DFT results

monoclinic Na$_3$CrH$_7$ in Cm, #8 by DFT-r2SCAN -> average volume per atom 10.2 Å3/atom
tetragonal CoIr$_8$ in I4/mmm, #139 by DFT-r2SCAN -> average volume per atom 13.9 Å3/atom